DFT results

Q: What does r2SCAN meta-GGA give for Nb5Ni in P4/mmm?
A: The density of states within about 0.2 eV of the Fermi level is 1.152 states/eV per atom.

Q: What does BLYP give for fcc Pt?
A: The density of states within about 0.2 eV of the Fermi level is 2.054 states/eV per atom and the mean Fermi velocity is 3.728 10⁵ m/s.

Q: What does rSCAN give for the potassium ruthenium chloride K2RuCl6 in No. 164?
A: The density of states within about 0.2 eV of the Fermi level is 0.467 states/eV per atom, the spin polarisation near the Fermi level is -100 % and the largest spin moment on one atom is 1.359 μB.

Task: estimate the HSE06 hybrid DFT result for Nb8Au in I4/mmm (+1% biaxial strain in the (001) plane).
Answer: density of states within about 0.2 eV of the Fermi level 0.710 states/eV per atom, energy relative to the unstrained cell 2.905 meV/atom and mean in-plane stress, positive in tension 2.518 GPa

Q: What does r2SCAN meta-GGA give for intermetallic LaCo in No. 194 (biaxially strained by -0.5% in the (0001) plane)?
A: The density of states within about 0.2 eV of the Fermi level is 0.588 states/eV per atom, the mean Fermi velocity is 4.433 10⁵ m/s, the spin polarisation near the Fermi level is 16.67 % and the largest spin moment on one atom is 1.185 μB.

Task: estimate the rVV10 result for the lanthanum titanium nickel germanide LaTiNi2Ge2 in No. 164 (biaxially strained by +1% in the (0001) plane).
Answer: density of states within about 0.2 eV of the Fermi level 0.684 states/eV per atom

Task: estimate the LDA (VWN) result for the molybdenum cobalt silicide MoCo3Si4 in No. 146.
Answer: density of states within about 0.2 eV of the Fermi level 0.737 states/eV per atom

Q: What does HSE06 hybrid DFT give for BaCa2Zn2CdIn in R3m?
A: The density of states within about 0.2 eV of the Fermi level is 0.509 states/eV per atom.

Task: estimate the r2SCAN+SOC result for Ti2ZrSe2Te4 in No. 156.
Answer: density of states within about 0.2 eV of the Fermi level 0.503 states/eV per atom

Task: estimate the DFT-LDA result for the tantalum vanadium silicide TaVSi in No. 189.
Answer: density of states within about 0.2 eV of the Fermi level 1.297 states/eV per atom, largest spin moment on one atom 0.000 μB and spin polarisation near the Fermi level -20.64 %

Q: What does HLE17 give for Ga2Al2BSb5 in No. 160?
A: The density of states within about 0.2 eV of the Fermi level is 0.035 states/eV per atom.

Task: estimate the r2SCAN meta-GGA result for SiC in P3m1.
Answer: density of states within about 0.2 eV of the Fermi level 0.161 states/eV per atom

Q: What does WC give for SrRhO3 in P63/mmc?
A: The density of states within about 0.2 eV of the Fermi level is 0.469 states/eV per atom.

Q: What does OFR2 give for the uranium thallium selenide U2TlSe6 in No. 71?
A: The density of states within about 0.2 eV of the Fermi level is 0.836 states/eV per atom, the spin polarisation near the Fermi level is 87.86 % and the largest spin moment on one atom is 1.853 μB.

Q: What does LDA+SOC give for Sr6IrO in P-31m (+0.8% uniaxial strain along [0001])?
A: The density of states within about 0.2 eV of the Fermi level is 0.660 states/eV per atom, the energy relative to the unstrained cell is 0.467 meV/atom and the uniaxial stress, positive in tension is 0.503 GPa.

Task: estimate the MS1 result for intermetallic Co3PtCu3 in No. 160.
Answer: density of states within about 0.2 eV of the Fermi level 0.621 states/eV per atom, spin polarisation near the Fermi level -50.00 % and largest spin moment on one atom 1.977 μB

Q: What does r2SCAN+D3(BJ) give for the titanium platinum selenide Ti2PtSe6 in No. 12 (P = 3 GPa)?
A: The density of states within about 0.2 eV of the Fermi level is 0.114 states/eV per atom.

Q: What does vdW-DF2 give for the lanthanum nickel cadmium germanide La2NiCd4Ge2 in No. 139?
A: The density of states within about 0.2 eV of the Fermi level is 0.434 states/eV per atom.

Task: estimate the MS-PBEl result for SrHg4Ge3 in P4/mmm.
Answer: density of states within about 0.2 eV of the Fermi level 0.290 states/eV per atom

Task: estimate the DFT-LDA result for TiVCSi in No. 164 (-0.8% [0001] uniaxial strain).
Answer: density of states within about 0.2 eV of the Fermi level 0.445 states/eV per atom

Task: estimate the r2SCAN meta-GGA result for intermetallic La3Rh2CdGa2 in No. 38.
Answer: density of states within about 0.2 eV of the Fermi level 0.784 states/eV per atom

Task: estimate the DFT (PBEsol) result for intermetallic W2CoAg in No. 25 (P = 4 GPa).
Answer: density of states within about 0.2 eV of the Fermi level 0.798 states/eV per atom and mean Fermi velocity 3.291 10⁵ m/s

Q: What does HSE06 hybrid DFT give for intermetallic TiCoPtAl in No. 51 (+1.5% [010] uniaxial strain)?
A: The density of states within about 0.2 eV of the Fermi level is 0.288 states/eV per atom.

Q: What does r2SCAN+rVV10 give for intermetallic Rh4AgCu in No. 38?
A: The density of states within about 0.2 eV of the Fermi level is 1.587 states/eV per atom.